Computed values

the Cl_O defect in amorphous InGaZnO₄ with a low mass density of 5.24 g cm⁻³ (4-fold O site, pre-defect distances 1.99/2.00 Å to Zn and 2.05/2.16 Å to In) was studied in r2SCAN (remark: a learned potential made the glass; not checked against measurements; one site in one model; includes a lasting rearrangement of the glass), where its Fermi level, counted upwards from the conduction band minimum, at which the ion takes two electrons and parts into a neutral O vacancy and a distant ion (charge +1) equals 0.54 eV. F_O in amorphous In-Ga oxide (In:Ga = 1:5) (site-averaged value) was studied in r2SCAN (remark: a learned potential made the glass; not checked against measurements), where its Fermi level, counted upwards from the conduction band minimum, at which the ion takes two electrons and parts into a neutral O vacancy and a distant ion (charge +1) equals 0.57 eV.